Simulation summary

compound & case & theory & remark & ΔE vs. 0.75 CaTiO3 (perovskite) + 0.25 BiScO3 (perovskite) [meV per formula unit] \\
\hline
perovskite CaTiO3 with 2 Bi for Ca and 2 Sc for Ti in 8 formula units & one quasi-random cell, stress-free & PBEsol & not checked against measurements; the perovskite cell's tilts and polarity may come from its cation order & 87.1 \\